Calculated properties

According to r²SCAN+rVV10, anatase TiO2 with 1 In for Ti and 1 interstitial H in 16 formula units (lowest arrangement found, stress-free, space group Pm) (remark: not checked against measurements) has a length of the shortest cell axis of 3.780 Å, an intermediate unit-cell length of 3.814 Å, a max(a, b, c) of 9.623 Å, a unit-cell volume per formula unit (V/Z) of 34.68 Å³ and a max. displacement from ideal site of 0.44 Å.
At the r²SCAN-D4/SMD//B3LYP-D4 level, the breaking of the silicon–silicon bond in SiF3-SiH3 (a molecular model of silicon) by the F⁻ anion with the NH4⁺ cation in water (with 3 extra water molecules treated explicitly, 1 mol L⁻¹ preassembled etchant, via an associative pathway) (remark: this method missed its lab check) shows a relative Gibbs energy of the pre-reactive complex (25 °C, separated reactants as zero) of 26.7 kJ mol⁻¹, a Gibbs free energy of the first intermediate (adduct) relative to the separated reactants at 25 °C of -26.4 kJ mol⁻¹, a free energy of the second transition state (formation of the Si–O bond) relative to the isolated reactants at 25 °C of -0.2 kJ mol⁻¹, a G(INT2, adduct) − G(separated reactants) at 25 °C of -5.7 kJ mol⁻¹, a relative free energy of TS3 with respect to the isolated reactants (Si-Si bond scission, at 25 °C) of 50.5 kJ mol⁻¹ and a ΔG(INT3) vs. separated reactants (bond broken, new group on the center, 25 °C) of 29.3 kJ mol⁻¹.
At the PBEsol on HSE06 geometries level, a Si dangling bond (backed by two Ge and one Si) with added S (charge -1; 0.2 Å into the Si0.75Ge0.25 from the Si0.75Ge0.25/SiO2 interface at the channel's lower face; nearest its centre are S at 1.1 Å, Si at 1.1 Å and Si at 2.5 Å) in a stack of HfO2/SiO2 gate stack on Si0.75Ge0.25(001) biaxially strained to Si (remark: atoms' shifts narrowly missed their lab check; one small model of the interface; the alloy is an ordered stand-in) shows a defect-induced O 1s BE shift in the initial-state approximation (one atom, 3.3 Å from the defect center) of -0.36 eV, a defect-induced initial-state O 1s binding-energy shift for one atom 3.5 Å from the defect center (lower-valued of 2 site types at that distance) of -0.23 eV, a defect-induced ΔE_B(O 1s) (initial state, one atom 3.5 Å from the defect center, higher of 2 distinct values there) of 0.04 eV, a defect-induced O 1s BE shift in the initial-state approximation (one atom, 3.6 Å from the defect center) of 0.12 eV, a defect-induced Si 2p BE shift in the initial-state approximation (one atom, 3.9 Å from the defect center) of -0.18 eV and a defect-induced O 1s BE shift in the initial-state approximation (one atom, 4.0 Å from the defect center) of 0.03 eV.
At the r²SCAN+rVV10//rev-vdW-DF2 level, the surface step CCHCC* → CHCC* + C* over Al/Cu-terminated θ-CuAl2(101) (remark: the same calculation in rev-vdW-DF2 missed its lab check; the surface itself rearranges) shows an activation energy from the adsorbed reactant of 0.96 eV.